DFT results

formula, symmetry, method, result
hexagonal Ti4AuSbN2, "P-6m2, #187", r²SCAN, d_NN(Ti–N) 2.10 Å; d_NN(Ti–Au) 2.84 Å; d_NN(Ti–Sb) 2.85 Å
monoclinic Zr4Cu2S, "C2/m, #12", r²SCAN, Cu–Cu nearest-neighbor distance 2.45 Å; d_NN(Zr–S) 2.49 Å
rhombohedral Rb3K3CoF8, "R-3m, #166", r²SCAN+U, net magnetic moment μ 0.20 μ_B/atom
tetragonal CuGaAl, "P4/nmm, #129", r²SCAN, formation energy per atom -0.15 eV/atom
tetragonal Rb4Mn3F10, "I4/mmm, #139", r²SCAN+U, valence-band hole effective mass within the ab plane 29 m_0
orthorhombic MgAg3Au2, "Cmmm, #65", r²SCAN, volume 17.4 Å^3/atom
Li6Zr2O7, C2/c, r²SCAN + SOC, SOC-induced valence-band spin splitting 0.00 meV; linear-in-k valence-band spin-splitting parameter 0.00 eV Å; conduction band spin-splitting energy 0.00 meV; conduction-band spin-splitting constant α 0.00 eV Å
orthorhombic Sr3Si4, "Immm, #71", r²SCAN, DOS at E_F 0.52 per eV per atom
trigonal Na3H2Cl, "P-3m1, #164", HSE, computed band-gap energy 5.06 eV
tetragonal ScZrCo2, "P4/mmm, #123", r²SCAN, Sc local moment -0.30 μ_B; Zr local moment -0.32 μ_B; Co local moment 1.31 μ_B
monoclinic C6H14Cl2N2O2Pt, "Pc, #7", r²SCAN+rVV10 shifted to the HSE06 gap, lowest photon energy with direct absorption coefficient α_dir ≥ 1 μm⁻¹ 4.51 eV; computed energy difference ΔE (absorption onset minus band gap) 0.08 eV; lowest photon energy with direct absorption coefficient α_dir ≥ 10 μm⁻¹ 4.83 eV; direct optical absorption coefficient α at λ = 589 nm 0.00 per μm; limiting efficiency of a 0.5-micrometre-thick solar cell based on the direct absorption spectrum 0.0 %
rhombohedral Rb3AsF6, "R3, #146", HSE, computed band-gap energy 6.46 eV